At the r2SCAN-D4/SMD//B3LYP-D4 with no outer waters and a literature proton hydration energy level, the aqueous equilibrium [Al(C10H12N2O8)]⁻ + H2O ⇌ [Al(C10H12N2O8)(OH)]²⁻ + H⁺ (ligand, in any protonation state: ethylenediaminetetraacetate) (remark: the same calculation in ωB97M-V/SMD missed its lab check; the method's mean absolute error on like measurements is 4.0 log units) shows a pK_a at 25 °C of 12.6.
At the r2SCAN-D4/SMD//B3LYP-D4 with no outer waters and a literature proton hydration energy level, the aqueous acid–base equilibrium [Zn(SO₄)(H₂O)₅] ⇌ H⁺ + [Zn(SO₄)(OH)(H₂O)₄]⁻ (ligand, in any protonation state: sulfate) (remark: the same calculation in ωB97M-V/SMD missed its lab check; the method's mean absolute error on like measurements is 4.0 log units) shows a pK_a at 25 °C of 11.7.
According to ωB97M-V/SMD//B3LYP-D4 with no outer waters and a literature proton hydration energy, the aqueous equilibrium [Al(C5H7O2)(H2O)4]²⁺ ⇌ [Al(C5H7O2)(OH)(H2O)3]⁺ + H⁺ (ligand, in any protonation state: acetylacetonate) (remark: this method missed its lab check; the method's mean absolute error on like measurements is 4.1 log units) has a pK_a at 25 °C of -0.1 and a ΔG°_rxn(25 °C) of -0.6 kJ mol⁻¹.
According to ωB97M-V/SMD//B3LYP-D4 with 12 explicit outer waters, the deprotonation of aqueous [Ti(OH)(H₂O)₅]³⁺ to give [TiO(H₂O)₅]²⁺ and H⁺ (remark: this method missed its lab check; the method's mean absolute error on like measurements is 1.6 log units) has a pK_a at 25 °C of -2.4 and a ΔG°_rxn(25 °C) of -13.7 kJ mol⁻¹.
According to r2SCAN-D4/SMD//B3LYP-D4 with 12 explicit outer waters, the aqueous equilibrium C6H20N4²⁺ ⇌ C6H19N4⁺ + H⁺ (ligand, in any protonation state: triethylenetetramine) (remark: the method's mean absolute error on like measurements is 2.0 log units) has a pK_a at 25 °C of 5.1.
At the ωB97M-V/SMD//B3LYP-D4 with 12 explicit outer waters plus a DLPNO-CCSD(T) correction found without them level, the acid–base equilibrium C₄H₅O₆⁻ ⇌ H⁺ + C₄H₄O₆²⁻ in aqueous medium (ligand, in any protonation state: L-tartrate) (remark: the method's mean absolute error on like measurements is 1.0 log units) shows a pK_a at 25 °C of 5.3.
According to ωB97M-V/C-PCM//B3LYP-D4 with no outer waters and a literature proton hydration energy, [Ru(C₃H₄N₂)(H₂O)₅]2+ = [Ru(C₃H₄N₂)(OH)(H₂O)₄]+ + H+ (aqueous) (ligand, in any protonation state: pyrazole) (remark: the same calculation in ωB97M-V/SMD missed its lab check) has a pK_a at 25 °C of 6.3.
According to r2SCAN-D4/SMD//B3LYP-D4 with no outer waters and a literature proton hydration energy, the aqueous equilibrium [Bi(C3H4N2)(H2O)7]³⁺ ⇌ [Bi(C3H4N2)(OH)(H2O)4]²⁺ + 2 H2O + H⁺ (ligand, in any protonation state: pyrazole) (remark: the same calculation in ωB97M-V/SMD missed its lab check; the method's mean absolute error on like measurements is 4.0 log units) has a pK_a at 25 °C of -1.8.